HISS run on Pt on Si's site with added H near the interface of SiO2 on Si0.75Ge0.25(001) strained to Si, at a depth of 3.4 Å in the Si0.75Ge0.25 from interface 1 (remark: one site in one model; shallow levels aren't counted) finished: most stable defect charge state with the Fermi energy at the valence-band maximum of Si0.75Ge0.25 = 1 e, q(E_F = E_CBM), Si0.75Ge0.25 = -1 e